| crystal | space group | functional | Fermi level at 700 K, above the valence-band top [eV] | log10 of the free holes per cm³ at 700 K |
|---|---|---|---|---|
| Y4Ga2O9 | P21/c | py-sc-fermi, on r²SCAN's energies with HSE06's band edges | 1.48 | 10.1 |
| behierite (tantalum borate) | - | py-sc-fermi, on r²SCAN's energies with HSE06's band edges | 1.30 | 11.4 |
| wurtzite aluminum nitride | No. 186 | py-sc-fermi, on r²SCAN's energies with HSE06's band edges | 1.59 | 8.8 |
| cristobalite-type boron arsenate | - | py-sc-fermi, on r²SCAN's energies with HSE06's band edges | 2.46 | 3.7 |